Computed values

Task: estimate the r2SCAN with spin–orbit coupling result for electrons in Ba2CaWO6 (C2/m).
Answer: (PF/τ)_max (300 K) 16 ×10¹⁰ W/(m K² s), (PF/τ)_max (600 K) 41 ×10¹⁰ W/(m K² s) and (PF/τ)_max (900 K) 58 ×10¹⁰ W/(m K² s)

Q: What does r2SCAN+rVV10 give for GaGeS (R3̄m, no. 166) (at 600 K)?
A: The cubic force at classical thermal amplitudes (% of harmonic) is 23, the four-phonon share of heat-carrying phonon scattering in per cent is 17 and the percentage of lattice thermal conductivity from wave-like tunnelling is 2.

Task: estimate the r2SCAN result for SrGaS3 (P-1).
Answer: average on-site harmonic force constant for strontium 62 N/m, average on-site harmonic force constant for gallium 187 N/m and average on-site harmonic force constant for sulfur 126 N/m

Task: estimate the r2SCAN+U result for PdCrF₆ (P1̄, no. 2) (at 300 K).
Answer: lattice thermal conductivity κ_L 9.8 W/m·K, phonon thermal conductivity of the isotopically pure crystal 9.9 W/m·K, lattice thermal conductivity at a grain size of 100 nm 7.2 W/m·K, phonon thermal diffusivity 3.5 mm²/s, constant-volume volumetric heat capacity ρc_v 2.84 MJ/(m³ K) and heat-capacity-weighted anharmonic linewidth-to-frequency ratio in percent 2.3

Q: What does r2SCAN with spin–orbit coupling give for p-type transport in Ho(OH)₃ (P6₃/m, no. 176)?
A: The 300 K Seebeck coefficient when doped to 1e+18 carriers per cubic centimeter is 530 uV/K, the 300 K Seebeck coefficient when doped to 1e+19 carriers per cubic centimeter is 333 uV/K, the 300 K Seebeck coefficient when doped to 1e+20 carriers per cubic centimeter is 154 uV/K and the 300 K Seebeck coefficient when doped to 1e+21 carriers per cubic centimeter is 58 uV/K.

Task: estimate the r2SCAN result for LiSrAlF₆ (LiSAF) (at 300 K).
Answer: cutoff frequency for 50% of the phonon heat transport 48 cm^-1 and cutoff frequency for 90% of the phonon heat transport 131 cm^-1

Task: estimate the r2SCAN result for RbBF₄ (Pnma, no. 62).
Answer: phonon contribution to the Helmholtz free energy (T = 50 K) 71 meV atom⁻¹, phonon contribution to the Helmholtz free energy (T = 100 K) 67 meV atom⁻¹, phonon contribution to the Helmholtz free energy (T = 200 K) 49 meV atom⁻¹, phonon contribution to the Helmholtz free energy (T = 298 K) 24 meV atom⁻¹, phonon contribution to the Helmholtz free energy (T = 600 K) -88 meV atom⁻¹ and phonon contribution to the Helmholtz free energy (T = 1000 K) -290 meV atom⁻¹

Task: estimate the r2SCAN result for Sr₃Ta₂O₈ (C2/c, no. 15) (at 600 K).
Answer: cutoff frequency for 50% of the phonon heat transport 42 cm^-1 and cutoff frequency for 90% of the phonon heat transport 143 cm^-1

Q: What does HSE06 with spin–orbit coupling give for holes in L12 YAl3 (Pm-3m)?
A: The 900 K Seebeck coefficient when doped to 1e+18 carriers per cubic centimeter is 0 uV/K, the 900 K Seebeck coefficient when doped to 1e+19 carriers per cubic centimeter is 0 uV/K, the 900 K Seebeck coefficient when doped to 1e+20 carriers per cubic centimeter is 0 uV/K and the 900 K Seebeck coefficient when doped to 1e+21 carriers per cubic centimeter is -1 uV/K.

Task: estimate the HSE06 with spin–orbit coupling result for electrons in the conduction band of CaTi₂O₅ (C2, no. 5).
Answer: 900 K Seebeck coefficient when doped to 1e+18 carriers per cubic centimeter -669 uV/K, 900 K Seebeck coefficient when doped to 1e+19 carriers per cubic centimeter -471 uV/K, 900 K Seebeck coefficient when doped to 1e+20 carriers per cubic centimeter -277 uV/K and 900 K Seebeck coefficient when doped to 1e+21 carriers per cubic centimeter -108 uV/K

Q: What does r2SCAN with spin–orbit coupling give for p-type transport in InSbS₄ (P2/m, no. 10) (remark: The undoped crystal's own electrons and holes change the coefficient by 10 μV/K or more up to 10¹⁸ per cm³ at 600 K and up to 10¹⁹ at 900 K, and the second set's often at heavier doping and lower temperature too. Those values, of which some even have their sign reversed, hang on the gap, and on giving electrons and holes the same relaxation time. r2SCAN usually makes a gap too narrow. HSE06 gives these bands a gap of 1.13 eV)?
A: The 600 K Seebeck coefficient when doped to 1e+18 carriers per cubic centimeter is 436 uV/K, the 600 K Seebeck coefficient when doped to 1e+19 carriers per cubic centimeter is 442 uV/K, the 600 K Seebeck coefficient when doped to 1e+20 carriers per cubic centimeter is 253 uV/K and the 600 K Seebeck coefficient when doped to 1e+21 carriers per cubic centimeter is 112 uV/K.

Task: estimate the r2SCAN with spin–orbit coupling result for electrons in IrBr3 (C2/m).
Answer: 600 K Seebeck coefficient when doped to 1e+18 carriers per cubic centimeter -778 uV/K, 600 K Seebeck coefficient when doped to 1e+19 carriers per cubic centimeter -579 uV/K, 600 K Seebeck coefficient when doped to 1e+20 carriers per cubic centimeter -383 uV/K and 600 K Seebeck coefficient when doped to 1e+21 carriers per cubic centimeter -196 uV/K